Simulation summary

crystal, case, method, remark, result
amorphous InGaZnO4, "O atom (bonded to 1 In, 1 Ga and 2 Zn; 3.04 Å from the defect) at an O vacancy holding one H (charge +1; as H on metal; the missing O was bonded to 2 Ga and 1 Zn; nearest metals Ga at 1.9 Å, Zn at 2.4 Å, Ga at 2.9 Å, Ga at 3.0 Å and In at 3.5 Å)", LAK on r2SCAN geometries, such values missed their lab check; a learned potential made the glass, nuclear quadrupole coupling constant C_Q of ¹⁷O 2.11 MHz
amorphous Al₂O₃ surface with OH at an areal density of 7.2 nm⁻², "surface O atom (bonded to 3 Al; 3.3 Å below the adsorbate-free surface's top heavy atom) beside intact adsorbed AlMe2(OiPr), coverage 0.90 per nm²", PBEsol ΔSCF on r2SCAN+rVV10 geometries, "its lab check passed, but had no case like this; one small patch, and a learned potential made the glass; the surface is metastable, as it has a lower form; a bond of the surface opens", "O 1s core ionization energy (relative to the vacuum level of the surface with no adsorbate, calibrated using one experimental peak) 536.81 eV; O 1s core-level shift with respect to the substrate line 0.77 eV"
amorphous In-Zn oxide (In:Zn = 1:1), "In atom (with a share of the trapped electrons; neighbours O at 2.11, 2.16, 2.16, 2.25 and 2.27 Å; nearest metal In at 2.82 Å; 3.74 Å from the defect) at an O vacancy holding one H (charge -1; as H on metal; the missing O was bonded to 1 In and 3 Zn; nearest metals Zn at 1.8 Å, Zn at 2.1 Å, In at 2.2 Å, Zn at 2.4 Å and Zn at 3.3 Å)", r2SCAN meta-GGA, "such values missed their lab check, which had only other elements; a learned potential made the glass; it may ionize in a larger cell; metals trap two of the electrons, and in HSE06 such forms are almost never as stable as charge +1", indium-115 quadrupolar coupling C_Q 186 MHz; η (EFG) 0.52
"tetragonal (P42/nmc) ZrO2 with La on 12.5% of the cation sites, Ge on 6.25% of the cation sites and compensating vacancies on 3.12% of the O sites", "stress-free, one quasi-random Zr26La4Ge2O62 cell", DFT-LDA, "not checked against measurements; the tetragonal cell is distorted, and is tetragonal only on average", theoretical band gap (counting any defect levels) 3.75 eV
gaseous [LiF]2, name: lithium fluoride dimer, ωB97X-D3(BJ), -, ZPE correction 0.196 eV
Cl on S's site beside a vacancy of S across the layer in free-standing monolayer 2H-MoS2, -, HSE06 hybrid DFT, not checked against measurements, E_b (energy released on pairing) for neutral pair from neutral constituents 0.66 eV
bare anatase TiO2(101), "Cl atom (in Cl3MoO; bonded to Mo; Cl-Mo 2.29 Å) of reacted MoOCl4 (split into Cl3MoO (on O and Ti) and Cl (on Ti)), coverage 0.86 per nm²", PBEsol ΔSCF on r2SCAN+rVV10 geometries, "its lab check passed, but had no case like this; other products may be lower", "Cl 2p3/2 core ionization energy (relative to the vacuum level of the surface with no adsorbate, calibrated using one experimental peak) 204.15 eV"
bare NiAl(110), "C atom (bonded to 3 H and N; one of 4 alike) of intact adsorbed SiMe2(NMe2)2, coverage 1.08 per nm²", PBEsol ΔSCF on r2SCAN+rVV10 geometries, "its lab check passed, but had no case like this; the hole is probably overscreened in this small cell", "E_B(C 1s) (E_F = 0, calibrated to one experimental line) 286.04 eV"
adsorbed Ru monomer at a type-B step (triangular microfacet) on Rh(111), -, transition-state theory on PBEsol, "the same calculation in r2SCAN+rVV10 missed its lab check on barriers; the adatom is metastable, as it's lower once it enters or rearranges the surface; functionals disagree on its spin", single-path hop rate of a step-attached adatom along the step foot at 25 °C 20 s⁻¹; single-path hop rate of a step-attached adatom along the step foot at 100 °C 3000 s⁻¹; single-path hop rate of a step-attached adatom along the step foot at 250 °C 920000 s⁻¹; single-path hop rate of a step-attached adatom along the step foot at 400 °C 2.2e+07 s⁻¹
P21/c monoclinic phase of ZrO₂ with Ba dopants at 6.25% of cation sites and charge-neutralizing O vacancies at 3.12% of sites, "clamped to the polar phase's (111) plane at 0% biaxial strain, in its own lowest orientation, one quasi-random Zr30Ba2O62 cell", DFT-LDA, not checked against measurements; the monoclinic phase is strongly distorted, shortest axis of the pseudocubic unit cell 4.906 Å; intermediate pseudocubic lattice parameter 5.068 Å; longest pseudocubic lattice constant 5.271 Å
LaAlO₃ (perovskite), "(001) film at +3% biaxial strain, space group Imma, pseudocubic axes a ≤ b", r2SCAN+rVV10, "not checked against measurements; from finite fields, so perhaps 2-3% low", a-axis high-frequency permittivity ε_∞ 4.43; high-frequency dielectric constant along b 4.42; high-frequency relative permittivity parallel to the c axis 4.29
amorphous Si₃N₄ with 4.3×10¹⁴ cm⁻² NH₂ and 4.3×10¹⁴ cm⁻² NH, "reaction N-H* + Ru(EtCp)(NC4H4) → N-Ru(EtCp)* + pyrrole (Ru(EtCp)(NC4H4) = (ethylcyclopentadienyl)(pyrrolyl)ruthenium) at a full inhibitor layer of acetylacetone (enol) (bound by Hacac + NH2* → C5H7O2* + NH3; 3.4 per nm²), less one molecule per cell,, 1.16 nm² cell", r2SCAN+rVV10, one patch of a glass that a learned potential made; the slab has a lower form, net Bader charge of the reacting H atom at the TS 0.52 e; net Bader charge of the reacting Ru atom at the TS 0.73 e